Computed values

Ba4ZnAg2Al [#8] by DFT-r2SCAN → formation enthalpy -0.21 eV/atom
WC-type RuB, +1.6% uniaxial strain along [11-20] by TPSS → electronic density of states near the Fermi level (within about 0.2 eV) 0.292 states/eV per atom, mean Fermi speed 6.384 10⁵ m/s
Ru6CoNi3 [#99], -3.6% biaxial strain in the (001) plane by vdW-DF-cx → total magnetic moment per atom 0.09 μB/atom
TaCoNi2 [P4/mmm] by DFT-HSE06 → K0 255 GPa
MnFe2Ni [P4/mmm] by vdW-DF-cx (remark: doubtful) → electronic density of states near the Fermi level (within about 0.2 eV) 1.110 states/eV per atom, mean Fermi speed 3.030 10⁵ m/s, spin polarization near EF 7.84 %, highest spin magnetic moment among all atomic sites 1.779 μB
ε-FeSi [#198], -3% biaxial strain in the (110) plane by DFT-PBEsol → optical absorption threshold at 10 per micron 0.198 eV, reflectance at 589 nm 45.38 %, real part of the complex refractive index at 589 nm 3.658, extinction coefficient at 589 nm 2.257, real part of the complex refractive index at 193 nm 2.853, extinction coefficient at 193 nm 2.382
Cs2CuAuCl2Br4 [#139], -3% uniaxial strain along [100] by MACE-MPA-0 (machine-learned potential) → atomic volume 34.5 Å³/atom
KIrSe2 [P-3m1] by SevenNet-0 (machine-learned potential) (remark: without LO-TO splitting) → highest optical phonon frequency at Γ 184 cm-1